| Formula | Symmetry | Method | Result |
|---|---|---|---|
| YGeSbO6 | Cm | HSE | net magnetization 0.00 Bohr magnetons per atom |
| Zn2InSbO6 | R3 | r²SCAN | ion-clamped dielectric constant (r²SCAN) 4.30 |
| LuPdAs | P-62m | r²SCAN | volume-normalized absorption cross-section of a small spherical particle in water, averaged over λ = 400–700 nm 11.1 μm² per μm³ |
| LiZn2Al | P-3m1 | r²SCAN | heat of formation -0.06 eV/atom |